WC gives the MgAg₄Al₂(0001) surface (space group R3̄m, no. 166) (film 13.9 angstroms in thickness) a work function of 3.9 eV. r²SCAN+D3(BJ) predicts that a neutral S vacancy (site 1 of 7) in NbW3S7Te (space group P3m1) (36-atom cell) has a mean outward shift of the defect site's first shell of neighbours of -0.015 Å and a largest shift of a host atom of 0.057 Å. HISS gives a (001) slab of YPt₄Ge (ca. 14 Å thick, in the ordered crystal's own setting) a density of states within about 0.2 eV of the Fermi level of 0.273 states/eV per atom. r²SCAN+rVV10 predicts that Cd substituting for vanadium (Cd(V)) in tetragonal scheelite BiVO₄ (1 out of 4) has a net spin moment of the cell of 1 μB and a largest spin moment on one atom of 0.237 μB. DD-RSH-CAM predicts that a neutral Sb monovacancy (V(Sb)) in Rb₅AgSb₂ (space group R3̄m, no. 166) (32-atom supercell) has a largest spin moment on one atom of 0.077 μB. HISS gives the Mo₅Ir₄Ni(101) surface (space group P4/mmm, no. 123) (film 10.8 angstroms in thickness) (remark: doubtful) a work function of 4.4 eV. DFT (PBEsol) predicts that Be substituting for Si (Be(Si)) in Mg₂SiO₄ (space group P3̄m1, no. 164) (1 out of 6) has a substitution energy of 6.4 eV. MACE-MPA-0 (machine-learned potential) gives the (110) surface of CoPtNi3 (space group I4mm) (7.3 Å film) a surface energy of 2.2 J/m2. DFT (PBEsol) predicts that Ga4AlN2As3 (space group R3m) has a lowest optical phonon at the zone centre (negative if imaginary) of 44.05 cm⁻¹. hybrid DFT (HSE06) predicts that the LaSc₂Rh₉(100) surface (space group C2/m, no. 12) (film 8.4 angstroms in thickness) has a work function of 4.2 eV. DFT (PBEsol) gives the (010) surface of Mg2ZrIr3 (space group Cmmm) (20.1 Å film) a surface energy of 2.3 J/m2. vdW-DF3-opt2 gives the (110) surface of La3Zn2 (space group I4/mmm) (7.9 Å film) a work function of 3.3 eV. rVV10 gives W₃Se₂ (space group I4/mmm, no. 139) a computed band gap of 0.0 eV. r²SCAN+D3(BJ) predicts that the Rh₈Sn(001) surface (space group I4/mmm, no. 139) (film 5.8 angstroms in thickness) (remark: doubtful) has a density of states within about 0.2 eV of the Fermi level of 1.701 states/eV per atom. r²SCAN-L gives Al substituting for Si (next to 6 Co, 1 Mo and 6 Si) in MoCo3Si4 (space group R3) (1 in 16) a density of states within about 0.4 eV of the Fermi level of 0.753 states/eV per atom. DFT (r2SCAN) gives the CsCdInP₂(100) surface (space group C2/m, no. 12) (film 20.5 angstroms in thickness) a surface energy of 0.3 J/m2.